DFT results

Calculations on a surface S atom (bonded to Zn, and to W of the adsorbate; accepting 2 H bonds from S; 0.2 Å below the adsorbate-free surface's top heavy atom) beside the adsorbed product of the step S-H* + WF6 → S-WF5* + HF on zb-ZnS(110) with one H$_{2}$S per outermost Zn, 1/3 dissociated into SH + H (0.82 nm⁻² coverage) with r2SCAN ΔSCF on r2SCAN+rVV10 geometries (remark: its lab check passed, but had no case like this; the surface is metastable, as it has a lower form; the product may have lower forms) yield an initial-state part of BE(S 2p3/2) − BE(substrate S 2p3/2) of -0.03 eV.